{"compound": "hexagonal pentavanadium trisilicide", "method": "DFT (r2SCAN)", "density [g/cm³]": 5.36, "experimental value": "density 5.27 g/cm³ (hexagonal, Mn5Si3 type, phase marked (C) in the table)"}
{"compound": "orthorhombic Al2 Ga4 La1", "space_group": "Immm", "method": "DFT (r2SCAN)", "density [g/cm³]": 5.51}